First-principles data

dissociation of adsorbed CO$_{2}$ into adsorbed CO and O on Ru(10-15) | RPBE//rev-vdW-DF2 | barrier height from the adsorbed reactant to the transition state: 0.56 eV | transition-state energy referenced to the vapor-phase reactant: 0.37 eV
SiH$_{2}$CH$_{3}$* dissociation into CH$_{3}$* and SiH$_{2}$* on Mo(110) | optB88-vdW//rev-vdW-DF2 (remark: the same calculation in rev-vdW-DF2 missed its lab check) | barrier height from the adsorbed reactant to the transition state: 1.06 eV